First-principles data

r2SCAN run on HfZrO4 in I-4m2 finished: compression modulus = 190 GPa
r2SCAN run on gamma′-Ni3Ti finished: compression modulus = 213 GPa
r2SCAN run on DyO4Pa in P4/mmm finished: compression modulus = 215 GPa
r2SCAN run on As2GaLiZn in P-4m2 finished: compression modulus = 64 GPa